Simulation summary

r2SCAN-D4//PBE0-D3(BJ) run on gas-phase reaction P(vinyl)3 → PH(vinyl)2 + C2H2 (remark: not checked against measurements) finished: ΔH_298K for the reaction = 180.0 kJ mol⁻¹
ωB97M-V//PBE0-D3(BJ) run on gas-phase reaction RhCl(CO)2 + SiH4 → RhH(CO)2 + SiH3Cl (remark: not checked against measurements) finished: ΔH_298K for the reaction = -2.4 kJ mol⁻¹, Gibbs free energy change of the reaction at 298 K and 1 bar = -8 kJ mol⁻¹, Gibbs free energy change of the reaction at 500 K and 1 bar = -13 kJ mol⁻¹, Gibbs free energy change of the reaction at 700 K and 1 bar = -19 kJ mol⁻¹
ωB97M-V//PBE0-D3(BJ) run on gas-phase reaction Ge(NMe2)4 + NH3 → Ge(NH2)(NMe2)3 + HNMe2 (remark: not checked against measurements) finished: ΔH_298K for the reaction = 5.0 kJ mol⁻¹, Gibbs free energy change of the reaction at 298 K and 1 bar = -7 kJ mol⁻¹, Gibbs free energy change of the reaction at 500 K and 1 bar = -16 kJ mol⁻¹, Gibbs free energy change of the reaction at 700 K and 1 bar = -25 kJ mol⁻¹
ωB97M-V//PBE0-D3(BJ) run on the gas-phase reaction Zr(nBu)(NMe2)3 → ZrH(NMe2)3 + C4H8, C4H8: 1-butene (remark: not checked against measurements) finished: ΔH_298K for the reaction = 108.0 kJ mol⁻¹, Gibbs free energy change of the reaction at 298 K and 1 bar = 57 kJ mol⁻¹, Gibbs free energy change of the reaction at 500 K and 1 bar = 20 kJ mol⁻¹, Gibbs free energy change of the reaction at 700 K and 1 bar = -18 kJ mol⁻¹
r2SCAN-D4//ωB97X-D3(BJ) run on gas-phase proton-transfer reaction Ga(CH3)3 + HI → Ga(CH3)2I + CH4 finished: 298 K reaction enthalpy = -163.8 kJ mol⁻¹
ωB97M-V//ωB97X-D3(BJ) run on gas-phase protolysis WH2Cp2 + HCOOH → WH2(HCOO)Cp + CpH (remark: this method missed its lab check on transition metals' reaction enthalpies) finished: 298 K reaction enthalpy = 139.4 kJ mol⁻¹, reaction Gibbs energy ΔrG at 100 °C and 1 bar = 127.7 kJ mol⁻¹, reaction Gibbs energy ΔrG at 200 °C and 1 bar = 124.6 kJ mol⁻¹, reaction Gibbs energy ΔrG at 300 °C and 1 bar = 121.5 kJ mol⁻¹, reaction Gibbs energy ΔrG at 400 °C and 1 bar = 118.4 kJ mol⁻¹
r2SCAN-D4//ωB97X-D3(BJ) run on gas-phase reaction SiCl(CH3)3 + SiH(OSiH3)3 → Si(CH3)3(Si(OSiH3)3) + HCl, second reactant: a molecular model of a hydride; surface modeled: silica (remark: not checked against measurements) finished: 298 K reaction enthalpy = 124.4 kJ mol⁻¹
PBE0-D3(BJ)//ωB97X-D3(BJ) run on the gas-phase reaction Al(CH3CH(CH3)O)(CH3)2 + SiF(OSiH3)3 → Al(CH3)2F + Si(OSiH3)3(OCH(CH3)2), second reactant: a molecular model of a fluoride; surface modeled: silica (remark: not checked against measurements; the pair has a much lower bound form, so the molecule may stay on the site instead) finished: 298 K reaction enthalpy = -21.6 kJ mol⁻¹
ωB97M-V//ωB97X-D3(BJ) run on gas-phase reaction Al(CH3CH(CH3)O)(CH3)2 + SiH(OSiH3)3 → Al(Si(OSiH3)3)(CH3CH(CH3)O)(CH3) + CH4, second reactant: a molecular model of a hydride; surface modeled: silica (remark: not checked against measurements) finished: 298 K reaction enthalpy = 11.5 kJ mol⁻¹, reaction Gibbs energy ΔrG at 100 °C and 1 bar = 35.4 kJ mol⁻¹, reaction Gibbs energy ΔrG at 200 °C and 1 bar = 42.1 kJ mol⁻¹, reaction Gibbs energy ΔrG at 300 °C and 1 bar = 48.8 kJ mol⁻¹, reaction Gibbs energy ΔrG at 400 °C and 1 bar = 55.7 kJ mol⁻¹
CCSD(T)//PBE0-D3(BJ) run on gas-phase reaction SiCl4 + NH3 → SiCl3(NH2) + HCl finished: ΔH_298K for the reaction = 13.4 kJ mol⁻¹
r2SCAN+rVV10//PBE0-D3(BJ) run on gas-phase reaction TaI3 → TaI2 + I (remark: not checked against measurements; a ground state's spin is unsure) finished: ΔH_298K of reaction = 324.6 kJ mol⁻¹
optB88-vdW//PBE0-D3(BJ) run on the gas-phase reaction Al(C2H5)2(CH3) → AlH(C2H5)(CH3) + C2H4 (remark: the same calculation in ωB97M-V missed its lab check) finished: ΔH_298K of reaction = 110.4 kJ mol⁻¹
r2SCAN-D4//PBE0-D3(BJ) run on the gas-phase reaction Ni(hfac)2 + H2O → Ni(OH)(hfac) + Hhfac, hfac: hexafluoroacetylacetonato (remark: not checked against measurements; a ground state's spin is unsure) finished: ΔH_298K for the reaction = 122.6 kJ mol⁻¹
ωB97M-V//ωB97X-D3(BJ) run on IrCl(CO)2 + H2 → IrH2Cl(CO)2 (gas phase, oxidative addition) (remark: this method missed its lab check on transition metals' reaction enthalpies) finished: 298 K reaction enthalpy = -83.8 kJ mol⁻¹, reaction Gibbs energy ΔrG at 100 °C and 1 bar = -36.6 kJ mol⁻¹, reaction Gibbs energy ΔrG at 200 °C and 1 bar = -23.6 kJ mol⁻¹, reaction Gibbs energy ΔrG at 300 °C and 1 bar = -10.4 kJ mol⁻¹, reaction Gibbs energy ΔrG at 400 °C and 1 bar = 2.7 kJ mol⁻¹
optB88-vdW//PBE0-D3(BJ) run on gas-phase reaction SiH3OCH(CH2N(CH3)2)(CH3) → SiH3OC(CH2)(CH3) + HN(CH3)2 (remark: not checked against measurements) finished: ΔH_298K of reaction = 63.5 kJ mol⁻¹
ωB97M-V//PBE0-D3(BJ) run on gas-phase reaction AlCpCl2 → AlCpCl + Cl (remark: not checked against measurements) finished: ΔH_298K of reaction = 480.6 kJ mol⁻¹
ωB97M-V//ωB97X-D3(BJ) run on gas-phase silylation reaction MoO2F2 + SiHCl3 → MoO2(SiCl3)F + HF (remark: not checked against measurements; a species has a lower, rearranged form) finished: 298 K reaction enthalpy = 117.9 kJ mol⁻¹, reaction Gibbs energy ΔrG at 100 °C and 1 bar = 122.2 kJ mol⁻¹, reaction Gibbs energy ΔrG at 200 °C and 1 bar = 124.3 kJ mol⁻¹, reaction Gibbs energy ΔrG at 300 °C and 1 bar = 126.5 kJ mol⁻¹, reaction Gibbs energy ΔrG at 400 °C and 1 bar = 128.8 kJ mol⁻¹
rev-vdW-DF2//PBE0-D3(BJ) run on the gas-phase reaction RuO3 → RuO2 + O (remark: not checked against measurements) finished: ΔH_298K of reaction = 520.1 kJ mol⁻¹
r2SCAN-D4//PBE0-D3(BJ) run on gas-phase reaction CFCOH → CFCO + H finished: ΔH_298K of reaction = 229.5 kJ mol⁻¹
ωB97M-V//PBE0-D3(BJ) run on the gas-phase reaction SnH3Et → SnH4 + C2H4 (remark: not checked against measurements) finished: ΔH_298K for the reaction = 103.4 kJ mol⁻¹, Gibbs free energy change of the reaction at 298 K and 1 bar = 67 kJ mol⁻¹, Gibbs free energy change of the reaction at 500 K and 1 bar = 41 kJ mol⁻¹, Gibbs free energy change of the reaction at 700 K and 1 bar = 16 kJ mol⁻¹
ωB97M-V//ωB97X-D3(BJ) run on the gas-phase silylation Al(CH3CH(CH3)O)(CH3)2 + Si2H6 → Al(SiH3)(CH3)2 + SiH3OCH(CH3)2 (remark: not checked against measurements) finished: 298 K reaction enthalpy = 56.4 kJ mol⁻¹, reaction Gibbs energy ΔrG at 100 °C and 1 bar = 48.1 kJ mol⁻¹, reaction Gibbs energy ΔrG at 200 °C and 1 bar = 46.0 kJ mol⁻¹, reaction Gibbs energy ΔrG at 300 °C and 1 bar = 44.0 kJ mol⁻¹, reaction Gibbs energy ΔrG at 400 °C and 1 bar = 42.1 kJ mol⁻¹
PBE0-D3(BJ) run on gas-phase reaction cyclo[C(CH3)(SiCl3)CHCHCHCH] → cyclo[C(CH2)CHCHCHCH] + SiHCl3 (remark: not checked against measurements) finished: ΔH_298K of reaction = 143.4 kJ mol⁻¹, entropy change on reaction at a temperature of 298 K and a pressure of 1 bar = 171 J/(mol K)
ωB97M(2)//PBE0-D3(BJ) run on gas-phase reaction Ga(Me-amd)3 + H2O → Ga(OH)(Me-amd)2 + HMe-amd, Me-amd: N,N'-dimethylacetamidinato (remark: not checked against measurements) finished: ΔH_298K for the reaction = 2.4 kJ mol⁻¹
optB88-vdW//PBE0-D3(BJ) run on gas-phase reaction Cu(acac)2 → Cu(acac) + acac, acac: acetylacetonate (remark: not checked against measurements) finished: ΔH_298K of reaction = 289.8 kJ mol⁻¹
CCSD(T)//PBE0-D3(BJ) run on gas-phase reaction SiH2I2 + NH3 → SiH2I(NH2) + HI finished: ΔH_298K for the reaction = 14.8 kJ mol⁻¹
PW6B95-D3(BJ)//ωB97X-D3(BJ) run on gas-phase ligand exchange Ir(EtCp)(chd) + AlH3 → IrH(chd) + AlH2(EtCp), chd: 1,3-cyclohexadiene (remark: not checked against measurements) finished: 298 K reaction enthalpy = 150.6 kJ mol⁻¹
CCSD(T)//PBE0-D3(BJ) run on gas-phase reaction NHCHCHNH → NHCHCHN + H finished: ΔH_298K of reaction = 382.0 kJ mol⁻¹
CCSD(T)//ωB97X-D3(BJ) run on gas-phase silylation reaction TaI5 + SiH2Cl2 → Ta(SiHCl2)I4 + HI (remark: not checked against measurements) finished: 298 K reaction enthalpy = 94.0 kJ mol⁻¹
PBE0-D3(BJ)//ωB97X-D3(BJ) run on gas-phase reaction Ru(C2H5)Cp(CO) + SiH3OH → RuH(OSiH3)(C2H5)Cp(CO), second reactant: a molecular model of a lone silanol, in its smallest model; surface modeled: silica (remark: not checked against measurements; a species has a lower, rearranged form) finished: 298 K reaction enthalpy = 41.6 kJ mol⁻¹
r2SCAN-D4//PBE0-D3(BJ) run on gas-phase reaction GaI3 + HF → GaFI2 + HI finished: ΔH_298K for the reaction = 40.2 kJ mol⁻¹
r2SCAN-D4//ωB97X-D3(BJ) run on the gas-phase oxidative addition RhCp(CO) + H2 → RhH2Cp(CO) (remark: the same calculation in ωB97M-V missed its lab check on transition metals' reaction enthalpies) finished: 298 K reaction enthalpy = -171.1 kJ mol⁻¹
CCSD(T)//PBE0-D3(BJ) run on the gas-phase reaction Zr(NMe2)3(NEtMe) → ZrH(NMe2)3 + MeN=CHMe (remark: not checked against measurements) finished: ΔH_298K for the reaction = 172.7 kJ mol⁻¹